Computed values

Crystal; Symmetry; Functional; Remark; Mixing enthalpy with respect to Pmmm WPt₄Pd and Pmmm CrPt₄Pd [meV per atom]
CrWPt8Pd2; Fmmm; BLYP; doubtful: it includes the strain energy of another functional's geometry; -4.166